Computed values

Calculations on SbI2Cl7 (space group P-1) with G₀W₀@r²SCAN (with r²SCAN's spin-orbit coupling added) yield a calculated least direct gap by G0W0 with spin-orbit coupling of 2.82 eV and a calculated excess of the least direct gap over the band gap by G0W0 with spin-orbit coupling of 0.00 eV. With G₀W₀@r²SCAN (with r²SCAN's spin-orbit coupling added), we obtain for Hg3Cd4Te6I2 (space group Cm) a calculated least direct gap by G0W0 with spin-orbit coupling of 1.43 eV and a calculated excess of the least direct gap over the band gap by G0W0 with spin-orbit coupling of 0.00 eV.